Crystal	Space group	Theory	Result
Cu2Mn3O8	C2	r²SCAN+U	E_f -1.49 eV per atom
Au2InGa2	P63/mmc	DFT-r2SCAN	absorption cross section per unit volume of a small sphere in water from 400 to 700 nm 9.1 μm²/μm³; absorption cross section per unit volume of a small sphere in water from 700 to 1350 nm 3.9 μm²/μm³
Au2P7	C2/m	DFT-r2SCAN	ratio of bulk to shear moduli (K/G) 1.63; speed of longitudinal sound waves 4.71 km/s; shear-wave speed cs 2.73 km/s; average acoustic velocity 3.03 km/s; ΘD 335 K; minimum lattice contribution to the thermal conductivity 0.78 W/m·K
KGd2CuSe4	Cmcm	DFT-HSE06	calculated direct band gap 1.86 eV
Ba3As2O	Pbam	r²SCAN+rVV10	electron mass parallel to the b-axis 0.55 m_0; electron effective mass along c 0.93 m_0; electron effective mass along the a axis 2.5 m_0
Mg4HgS5	R3m	r²SCAN shifted to the HSE06 gap	static refractive index n(0) 2.11; high-frequency relative permittivity 4.46; 589 nm refractive index 2.26; optical birefringence (λ → ∞) 0.007; 589 nm birefringence 0.094; absorption threshold for vertical transitions at α = 1 μm⁻¹ 2.29 eV
SrYF5	P4/mmm	DFT-HSE06	calculated electronic band gap 8.58 eV
BaSrMgAl	F-43m	DFT-r2SCAN	average Ba Bader charge 0.95 e; average Sr Bader charge 1.22 e; average Mg Bader charge -0.52 e; average Al Bader charge -1.66 e